Computed values

compound  space group  case  method  result
Ba₂SrPbTeS₃  Pm, No. 6  -  r2SCAN meta-GGA  static k value 18
La2AuGe  Amm2  -  r2SCAN meta-GGA  ΔEf -0.9 eV/atom
In2B2PAs3  Cm  -  TASK  theoretical energy band gap 0.3 eV
HfNbTi2C4  Cmmm  -  DFT (PBEsol)  lowest zone-center optical phonon frequency (negative if imaginary) 171.1 cm-1; electron-phonon mass enhancement parameter λ 0.439; average distance an electron travels between collisions at 300 K 7.664 nm
Zr2PbGeS6Se2  Cm  +0.5% biaxial strain in the (100) plane  r2SCAN+D3(BJ)  theoretical smallest valence-to-conduction band gap at the same k-point 0.929 eV
Zr2MoRu  Fm-3m  -  DFT (PBEsol)  cell volume per atom 17 Å3/atom
K₂ZnGeCl₆  R3, No. 146  biaxially strained by +3% in the (10-10) plane  GLLB-SC  theoretical energy band gap 6.3 eV
TaTiZnGa  I-4m2, No. 119  -  DFT-LDA  cell volume per atom 15 Å3/atom